1. zinc-blende ZnS, -0.8% strain applied along the [111] axis: DFT-PBEsol strain-induced change in total energy 0.562 meV per atom, uniaxial normal stress (compression negative) -0.969 GPa
2. GaAlN2 (P3m1), +3% biaxial strain in the (0001) plane, other dimensions held: PET-OMAD-S (machine-learned potential) strain-induced change in total energy 27.69 meV per atom, average in-plane normal stress (+ tensile, − compressive) 12.61 GPa
3. B2 RuAl, biaxially strained by +2.4% in the (001) plane, cell otherwise fixed: optB88-vdW (remark: doubtful) strain-induced change in total energy 20.36 meV per atom
4. antifluorite Na2Se, ε_biax = +2% in the (110) plane: PET-OMat-S (machine-learned potential) strain-induced change in total energy 3.199 meV per atom, average in-plane normal stress (+ tensile, − compressive) 0.915 GPa